Calculated properties

| crystal | symmetry | case | functional | remark | result |
|---|---|---|---|---|---|
| Ba2SrPb2Nb4O15 | P3m1 | - | HSE06 | - | calculated band gap 4.19 eV |
| AuCu2Zn | Pmm2 | (110)-oriented surface, 8.7 Å film | vdW-DF-C09 | doubtful: it includes the strain energy of another functional's geometry | surface energy 1.72 J/m² |